Calculated properties

- NaCl-type gadolinium(III) nitride, +0.5% equibiaxial strain in (110): PBE net spin moment 3.5 μ_B/atom; vs expt.: unstrained GdN (Fm-3m): saturation moment per atom = 3.3 μB (0 K)
- tetragonal In2Fe3Lu12 (space group I4/mmm): PBE net spin moment 0.0 μ_B/atom
- VTaO4 (space group I41md), +2% biaxial strain in the (001) plane, other dimensions held: PBEsol net spin moment 0.3 μ_B/atom
- B2 ZrCu, -3% equibiaxial strain in (111): revPBE net spin moment 0.2 μ_B/atom